Q: What does a learned potential (on structures that it relaxed and DFT didn't) give for LiBF4 (I4_1/amd, no. 141) (ion: Li, by: vacancy, directions: 1)?
A: The Li vacancy migration barrier from a machine-learned potential is 0.02 eV.